DFT results

We ran SevenNet-l3i5 (machine-learned potential) on KRhF<sub>6</sub>(11-20) surface (R-3) (film 3.7 angstroms in thickness) and found that its surface energy σ is 0.13 J/m^2.
When the (010) surface of MgZn4Se4Te (Cm) (8.2 Å film) is calculated with r²SCAN+D3(BJ), the surface energy σ is 0.53 J/m^2.
When PtNi<sub>5</sub>(110) surface (P4/mmm) (film 7.3 angstroms in thickness) is calculated with DFT (PBEsol), the surface energy σ is 2.42 J/m^2.
We ran HSE06 hybrid DFT on AgBS<sub>2</sub>(001) surface (C2/c) (film 9.2 angstroms in thickness) and found that its surface energy σ is 0.24 J/m^2.
When Mg<sub>2</sub>RuIn(0001) surface (P6<sub>3</sub>/mmc) (film 4.2 angstroms in thickness) is calculated with MACE-MPA-0 (machine-learned potential), the surface energy σ is 0.97 J/m^2.
We ran HSE12 on K<sub>4</sub>ZnSb<sub>2</sub>(11-20) surface (R-3m) (film 14.8 angstroms in thickness) (remark: doubtful: it includes the strain energy of another functional's geometry) and found that its surface energy σ is 0.26 J/m^2.
We ran r2SCAN meta-GGA on the (010) surface of SrMgZn2F8 (Cmmm) (7.0 Å film) and found that its surface energy σ is 0.44 J/m^2.
When the (11-20) surface of Sc4GaGeC2 (P-6m2) (8.2 Å film) is calculated with HISS (remark: doubtful: it includes the strain energy of another functional's geometry), the surface energy σ is 1.56 J/m^2.
When Pb<sub>3</sub>Sn<sub>2</sub>SSe<sub>4</sub>(100) surface (I4/mmm) (film 6.4 angstroms in thickness) is calculated with HSE06 hybrid DFT (remark: doubtful: it includes the strain energy of another functional's geometry), the surface energy σ is 0.50 J/m^2.
When Ti<sub>2</sub>Al(10-10) surface (P6<sub>3</sub>/mmc) (film 11.7 angstroms in thickness) is calculated with DFT (PBEsol), the surface energy σ is 2.43 J/m^2.
We ran WC on PtK2RbO4(100) surface (I-4m2) (film thickness 15.8 Å) (remark: doubtful: it includes the strain energy of another functional's geometry) and found that its surface energy σ is 0.56 J/m^2.
When AcZnPO(100) surface (P4/nmm) (film 14.3 angstroms in thickness) is calculated with r2SCAN meta-GGA, the surface energy σ is 0.93 J/m^2.